Computed values

Crystal	Symmetry	Theory	Mean distance d_avg of the 12 nearest atoms from the Ag site [Å]
Ag5Ta	#12	r²SCAN	2.900
NiCoAg5Fe3	#6	PBEsol	2.705